| Compound | Symmetry | System | Functional | Surface energy [J/m2] |
|---|---|---|---|---|
| triclinic CuFS(1 -1 0) surface | P-1 | - | DFT (r2SCAN) | 0.29 |
| TaW2Si6 | I4/mmm | (109) surface | DFT (r2SCAN) | 2.42 |
| orthorhombic As7Cs2Tl(0 1 2) surface | P2_12_12_1 | - | r²SCAN+rVV10 | 0.26 |
| monoclinic PdS3Si(4 0 1) surface | C2/m | - | r²SCAN+rVV10 | 0.18 |